First-principles data

[rev-vdW-DF2] Ti₂SSe₂Te (#156), Fe atom occupying a Ti lattice site (next to 3 Se and 3 Te), 1 in 8: density of states within about 0.4 eV of the Fermi level = 0.614 states/eV per atom
[r2SCAN meta-GGA] Heusler AlFe₂V: density of states within about 0.4 eV of the Fermi level = 0.108 states/eV per atom
[DFT (PBEsol)] FeB-type titanium monoboride, Hf atom occupying a Ti lattice site, 25% Hf: density of states within about 0.4 eV of the Fermi level = 0.540 states/eV per atom
[r2SCAN meta-GGA] TaGe₂ (tantalum digermanide) (#153), neutral Ta vacancy, 27-atom cell: density of states within about 0.4 eV of the Fermi level = 0.314 states/eV per atom
[DFT (PBEsol)] TiMo₂NbN₄ (#10), W atom occupying a Mo lattice site (site 2 of 2), 25% W: density of states within about 0.4 eV of the Fermi level = 0.331 states/eV per atom
[DFT (PBEsol)] half-Heusler SnInLi, Ge atom occupying an In lattice site, 1 in 8: density of states within about 0.4 eV of the Fermi level = 0.198 states/eV per atom
[DFT (PBE)] A15 niobium-germanium, Al atom occupying a Ge lattice site, 1 in 8 (remark: doubtful: the average over energy may be far from the value at the Fermi level itself, and can even change the other way): density of states within about 0.4 eV of the Fermi level = 1.087 states/eV per atom
[DFT (PBE)] Ge₇C (#156): density of states within about 0.4 eV of the Fermi level = 0.131 states/eV per atom
[DFT (PBEsol)] Al₆WNb (#123), Zn atom occupying an Al lattice site (next to 8 Al and 4 W), 4.17% Zn: density of states within about 0.4 eV of the Fermi level = 0.352 states/eV per atom
[DFT (PBE)] SnAlCuO₄ (#74), N atom occupying an O lattice site (2-fold site), 12.5% N: density of states within about 0.4 eV of the Fermi level = 0.216 states/eV per atom, spin polarisation near the Fermi level = -58.96 %, net spin moment of the cell = 1.083 μB, largest spin moment on one atom = 0.331 μB
[LAK] Sn₂S₃Te (#156), neutral antisite Te on the Sn sublattice (next to 3 S and 3 Te), 24-atom cell (remark: doubtful): density of states within about 0.4 eV of the Fermi level = 0.151 states/eV per atom
[DFT (PBE)] delta-hafnium mononitride, neutral Hf vacancy, 32-atom cell: density of states within about 0.4 eV of the Fermi level = 0.280 states/eV per atom